| Compound | Space group | System | Theory | Remark | Result | experiment |
|---|---|---|---|---|---|---|
| Ni3Co4Ag | P3m1 | (0001) in-plane biaxial strain of -1.5% | r²SCAN | - | N(E) within ~0.2 eV of E_F 0.913 states/eV per atom; spin polarization near the Fermi level -69.39 %; maximum local spin moment 1.877 μ_B; total energy per atom referenced to zero strain 7.207 meV/atom; mean biaxial stress (tension positive) -6.816 GPa | - |
| Na3AuS2 | R32 | - | PBEsol | - | ρ 3.103 g/cm3; avg. NN distance r_NN 2.486 angstrom; a 7.764 angstrom; c 10.15 angstrom; average of the 2 shortest interatomic distances from the Na site 2.690 angstrom | - |
| Sn5Ge4Si7 | Pm | - | vdW-DF-C09 | doubtful: it includes the strain energy of another functional's geometry | heat of formation 0.14 eV atom⁻¹ | - |
| SnSi2O6 | C222 | pressure: 5 GPa | r²SCAN | - | average volume per atom 15.2 Å³ per atom | - |
| AuCaO2 | Cmmm | - | PBEsol | - | compression modulus 114 GPa | - |
| In3Cu2Ti3 | P-62m | - | PBEsol | - | a 7.133 angstrom; c 3.059 angstrom; ρ 7.578 g/cm3; avg. NN distance r_NN 2.688 angstrom; min. Ti–1NN distance 2.646 angstrom; longest Ti bond length in the first coordination shell 3.059 angstrom | - |
| Al3CuAgNi3 | Pmm2 | - | TM | - | heat of formation -0.22 eV atom⁻¹ | - |
| Ba2CoPO6 | Fm-3m | spins alternating (111) planes | LDA | doubtful: it includes the strain energy of another functional's geometry | relative energy (reference: run with ferromagnetic initial moments) -9.59 meV per Co atom | - |
| Ti2Ta2Cr2C3 | C2/m | - | MACE-MPA-0 (machine-learned potential) | - | frequency of the lowest Γ-point optical mode (negative values denote imaginary frequencies) 96.08 1/cm | - |
| TiZr3Se8 | Cmmm | uniaxial strain ∥ [010]: +1.5% | GFN1-xTB (tight binding) | - | total energy per atom referenced to zero strain 1.891 meV/atom; uniaxial stress σ (positive in tension) 1.675 GPa | - |
| AuPb | P63/mmc | - | r²SCAN | - | single-crystal elastic constant C13 54.77 GPa; single-crystal elastic constant C33 118.1 GPa; single-crystal elastic constant C44 23.38 GPa; polycrystalline Poisson's ratio ν (Hill average) 0.389; longitudinal wave speed c_L in a polycrystal 2.619 km s⁻¹; shear sound speed (polycrystalline) 1.116 km s⁻¹ | - |
| COSe | R3m | using the COS cell parameters | vdW-DF3-opt1 | - | VRH shear modulus G 8.15 GPa; E_Hill 20.93 GPa; single-crystal elastic constant C11 22.80 GPa; single-crystal elastic constant C12 10.24 GPa; single-crystal elastic constant C13 4.61 GPa | - |
| SiCl2F3I | Cmce | pressure: 2 GPa | HSE06+D3(BJ) | - | calculated minimum direct energy gap 3.686 eV; reciprocal of the direction-averaged inverse hole effective mass 1.076 m0 | - |
| Hf4Se7Te | P3m1 | using the Pt4Se7Te cell parameters | r²SCAN+SOC | - | N(E) within ~0.4 eV of E_F 0.177 states/eV per atom | - |
| Ti2ZrMoO8 | P422 | - | LDA | - | total magnetic moment per atom 0.16 μ_B/atom | - |
| In3Ga3PSb5 | Pm | +2.4% uniaxial strain along [001] | r²SCAN | - | longest Ga bond length in the first coordination shell 2.699 angstrom; average lateral strain -0.436 % | - |
| CsAsCl6 | R-3m | - | PBEsol | - | average volume per atom 30.2 Å³ per atom | - |
| NbFeBiSrO6 | R3 | (0001) in-plane biaxial strain of -1.5% | PBE0-1/3 | - | maximum local spin moment 3.694 μ_B | - |
| SnGa4S7 | Pc | +2% biaxial strain in the (001) plane, other dimensions held | PBEsol | - | calculated minimum direct energy gap 2.132 eV | unstrained SnGa4S7 (monoclinic, Pc): band gap 3.1 eV |
| Al5FeCr4 | P4/mmm | using the Ti4FeAl5 cell parameters | PBEsol | - | avg. NN distance r_NN 2.727 angstrom; average of the 12 shortest interatomic distances from the Cr site 2.778 angstrom | - |
| MoZrTi2S8 | P2/m | -2.25% axial strain along [100] at fixed cross-section | r²SCAN+rVV10 | - | N(E) within ~0.4 eV of E_F 0.299 states/eV per atom; spin polarization near the Fermi level 29.39 %; maximum local spin moment 1.275 μ_B | - |
| TaHfYO6 | P-31c | - | PBEsol | - | compression modulus 161 GPa | - |
| Hg2SnZn3S6 | P1 | - | AM05 | doubtful: it includes the strain energy of another functional's geometry | heat of formation -0.40 eV atom⁻¹ | - |
| TiInCu2NaSe4 | P-42m | using the Cu2AgInTiSe4 cell parameters | HSE06 | - | calculated bandgap energy 1.99 eV | - |